## ZnSiN2 (space group I-42d), at 300 K
r2SCAN meta-GGA results
phonon frequency below which 50% of the heat is carried: 70 cm⁻¹
phonon frequency below which 90% of the heat is carried: 129 cm⁻¹

## Sn2GeF8 (space group C2/m), p-type carriers
r2SCAN+SOC results
Seebeck coefficient at 900 K and a carrier concentration of 1e+18 cm⁻³: 806 μV/K
Seebeck coefficient at 900 K and a carrier concentration of 1e+19 cm⁻³: 608 μV/K
Seebeck coefficient at 900 K and a carrier concentration of 1e+20 cm⁻³: 409 μV/K
Seebeck coefficient at 900 K and a carrier concentration of 1e+21 cm⁻³: 207 μV/K